Calculated properties

[RPBE] Ge, substitutional nitrogen neighboring substitutional carbon, C_3v configuration in the 0 charge state, lattice constants fixed at measured values (remark: the cell may be too small): mean distance from C to 3 Ge neighbours (for the defect's C, 64-site cell, one k-point) = 1.967 Å, mean distance from N to 3 Ge neighbours (for the defect's N, 64-site cell, one k-point) = 1.961 Å